DFT results

Task: estimate the GGA-PBE result for CuO6Sn2Zn in Cm.
Answer: highest spin magnetic moment among all atomic sites 0.596 Bohr magnetons

Q: What does GGA-PBEsol give for B2FeNi3 in Fmm2 (remark: not the ground state)?
A: The electronic DOS in a window of about ±0.2 eV centered on the Fermi energy is 0.788 states/eV per atom, the DOS spin polarization near EF is -25.98 % and the highest spin magnetic moment among all atomic sites is 1.629 Bohr magnetons.

Task: estimate the r²SCAN result for Li2BiNbO6 in P4/m.
Answer: ρ 5.685 g/cc, ⟨dNN⟩ 2.070 Å, unit cell dimension a 5.479 Å, unit-cell parameter c 4.006 Å and average Bi-site bond length (6 nearest neighbors) 2.054 Å

Q: What does GFN1-xTB (tight binding) give for GeSi in P3m1?
A: The Hill shear modulus is 37.65 GPa, the aggregate Young's modulus Y (VRH) is 96.88 GPa, the C11 is 133.5 GPa, the C12 is 51.97 GPa, the C13 is 40.19 GPa and the C33 is 149.2 GPa.